Simulation summary

GaB5N4As2 in P3m1 / r2SCAN (remark: doubtful: it includes the strain energy of another functional's geometry) / formation energy: -0.5 eV per atom
K6SbPTe8 in Amm2 / PET-OMat-S (machine-learned potential) (remark: without LO-TO splitting) / top zone-centre optical mode: 337 1/cm